HfAuIn (space group F$\bar{4}$3m) by r²SCAN → maximum thickness-shear electromechanical coupling coefficient k² 0.3 %, max. e31,f (clamped film) 0.21 C m⁻², maximum thin-film energy harvesting figure of merit 0.24 GPa
I-copper tungsten selenide by r2SCAN+rVV10 and r2SCAN → maximum thickness-shear electromechanical coupling coefficient k² 0.4 %, max. e31,f (clamped film) 0.06 C m⁻², maximum thin-film energy harvesting figure of merit 0.06 GPa
La$_{3}$FeAlS$_{7}$ (space group P6$_{3}$) by r2SCAN and HSE06 → maximum thickness-shear electromechanical coupling coefficient k² 19.5 %, max. e31,f (clamped film) 1.42 C m⁻², maximum thin-film energy harvesting figure of merit 8.9 GPa
CoMn$_{2}$SiO$_{4}$ (space group Cm) by r2SCAN+U and HSE06 → maximum thickness-shear electromechanical coupling coefficient k² 3.8 %, max. e31,f (clamped film) 0.73 C m⁻², maximum thin-film energy harvesting figure of merit 5.5 GPa
Mg$_{3}$CdSe$_{4}$ (space group P$\bar{4}$3m) by r2SCAN+rVV10 and r2SCAN → maximum thickness-shear electromechanical coupling coefficient k² 3.5 %, max. e31,f (clamped film) 0.25 C m⁻², maximum thin-film energy harvesting figure of merit 1.0 GPa
Zn3WN4 (space group Pmn21) by r²SCAN → maximum thickness-shear electromechanical coupling coefficient k² 1.7 %, max. e31,f (clamped film) 0.58 C m⁻², maximum thin-film energy harvesting figure of merit 2.7 GPa
LaGeSbO$_{6}$ (space group P312) by r²SCAN → maximum thickness-shear electromechanical coupling coefficient k² 0.7 %, max. e31,f (clamped film) 0.39 C m⁻², maximum thin-film energy harvesting figure of merit 1.1 GPa
Pt4SeS3 (space group P-4m2) by r²SCAN → maximum thickness-shear electromechanical coupling coefficient k² 0.2 %, max. e31,f (clamped film) 0.11 C m⁻², maximum thin-film energy harvesting figure of merit 0.11 GPa
La$_{6}$Al$_{2}$GeS$_{14}$ (space group P3) by r²SCAN → maximum thickness-shear electromechanical coupling coefficient k² 3.8 %, max. e31,f (clamped film) 0.69 C m⁻², maximum thin-film energy harvesting figure of merit 2.9 GPa
ZnGa$_{2}$SiAs$_{4}$ (space group I$\bar{4}$2m) by r²SCAN → maximum thickness-shear electromechanical coupling coefficient k² 0.4 %, max. e31,f (clamped film) 0.19 C m⁻², maximum thin-film energy harvesting figure of merit 0.3 GPa
Li$_{8}$GeO$_{6}$ (space group P6$_{3}$cm) by r²SCAN → maximum thickness-shear electromechanical coupling coefficient k² 0.0 %, max. e31,f (clamped film) 0.05 C m⁻², maximum thin-film energy harvesting figure of merit 0.03 GPa
FeCl3 (space group P312) by r2SCAN+U+rVV10 and HSE06 → maximum thickness-shear electromechanical coupling coefficient k² 0.0 %, max. e31,f (clamped film) 0.00 C m⁻², maximum thin-film energy harvesting figure of merit 0 GPa
Cr$_{3}$W(PO$_{4}$)$_{6}$ (space group P1) by r2SCAN+U and HSE06 → maximum thickness-shear electromechanical coupling coefficient k² 4.1 %, max. e31,f (clamped film) 0.85 C m⁻²
CeB4O6(OH)2Cl (space group Cc) by r2SCAN+U and HSE06 → maximum thickness-shear electromechanical coupling coefficient k² 1.4 %, max. e31,f (clamped film) 0.22 C m⁻², maximum thin-film energy harvesting figure of merit 0.69 GPa
Na4Ga3Ge3O12Cl (space group P-43n) by r²SCAN → maximum thickness-shear electromechanical coupling coefficient k² 2.4 %, max. e31,f (clamped film) 0.19 C m⁻², maximum thin-film energy harvesting figure of merit 0.74 GPa
Cu$_{2}$CdSiSeS$_{3}$ (space group Cm) by r²SCAN → maximum thickness-shear electromechanical coupling coefficient k² 2.5 %, max. e31,f (clamped film) 0.30 C m⁻², maximum thin-film energy harvesting figure of merit 1.0 GPa